DFT results

A Zn atom (bonded to 5 O; to 6 O without the defect; 3.54 Å from the defect) at interstitial H (charge -1; as H on metal; nearest metals Zn at 1.6 Å, Ga at 2.4 Å, Ga at 2.6 Å, Zn at 3.3 Å and Zn at 3.4 Å) in InGaZnO₄ (amorphous, quench rate = 270 K/ps) was studied in HSE06 on r²SCAN geometries (remark: such values missed their lab check; a learned potential made the glass; usually not the lowest form at this charge; includes a lasting rearrangement of the glass), where its quadrupole coupling C_Q of ⁶⁷Zn equals 13.4 MHz.